Calculated properties

[PET-OMat-S (machine-learned potential)] tetragonal Al3Co2Fe2Si (space group P4/mmm), P4/mmm ordering, 17% unlike pairs: E − E(P4/mmm order, 8% unlike pairs) = 31.03 meV per atom